Simulation summary

PET-OMat-S (machine-learned potential) run on AgCu₂Bi [Pmmn, No. 59] finished: incompressibility = 75 GPa
GGA-PBEsol run on InSbO₃ [R3m, No. 160] finished: incompressibility = 79 GPa
GGA-PBEsol run on RbAgS [P-6m2] finished: incompressibility = 37 GPa
PET-MAD-S 1.6 (machine-learned potential) run on FrNa₂AsS₄ [I4̄2m, No. 121] finished: incompressibility = 24 GPa
PET-OMat-S (machine-learned potential) run on Sc₃Ru₂Cu [Cmmm, No. 65] finished: incompressibility = 118 GPa
MACE-MPA-0 (machine-learned potential) run on BaY₂O₄ [Cmcm, No. 63] finished: incompressibility = 106 GPa
Stillinger-Weber (force field) run on ordered Cd₀.₂₅Zn₀.₇₅Se₀.₇₅Te₀.₂₅ [R3m, No. 160] finished: incompressibility = 65 GPa
r²SCAN run on MgH₂ [Pnma, No. 62] finished: incompressibility = 65 GPa [experiment: MgH2 (PbO2 type): bulk modulus 44 GPa]
MACE-MPA-0 (machine-learned potential) run on Na2CdHfSe2Te2 [Fmm2] finished: incompressibility = 23 GPa
GGA-PBEsol run on Sc₄La₃GaO₁₂ [P1̄, No. 2] finished: incompressibility = 137 GPa
HSE run on VWRhAu [Pmmm, No. 47] finished: incompressibility = 267 GPa
MACE-MPA-0 (machine-learned potential) run on LiY₂AuO₂Te₂ [P4̄m2, No. 115] finished: incompressibility = 66 GPa